Compound & System & Theory & Remark & 1D configuration coordinate offset ΔQ, charge states +2/0 [amu^½ Å] \\
\hline
O vacancy near the interface of an amorphous Al2O3 layer on a WSe2 monolayer & 4.8 Å deep in the a-Al2O3 layer measured from interface 1, bonded to 3 Al & HSE06+D3(BJ) & one site in one model; includes a wider rearrangement of the stack; a lower structure may be missing; this method missed its lab check; includes rebonding & 18.5 \\